Computed values

r2SCAN run on monoclinic In2AlBP4 (Cm) finished: calculated smallest valence-to-conduction band gap at the same k-point = 0.463 eV
PBE0 run on InF3 (R-3c) finished: calculated smallest valence-to-conduction band gap at the same k-point = 6.916 eV; vs lab value: band gap = 8.2 eV
r2SCAN run on trigonal CSi5 (P3m1) (remark: doubtful) finished: density of states N(E) averaged over approximately EF ± 0.2 eV = 0.059 states/eV per atom
PBE+U run on hexagonal Sr3Cr2MoO9 (P6_3/mmc) finished: atomic volume = 12.7 A^3/atom